Calculated properties

When Ag2 Ga1 In1 Te4 [I-42m, #121] is calculated with r2SCAN meta-GGA, the formation energy from the elements is -0.34 eV atom⁻¹. We ran HSE06 hybrid DFT on Ce2 Fe3 Ge9 La1 [Fmm2, #42] (ε_biax = +1.5% in the (001) plane) and found that its D(E) averaged from about 0.4 eV below to about 0.4 eV above EF is 0.458 states/eV per atom.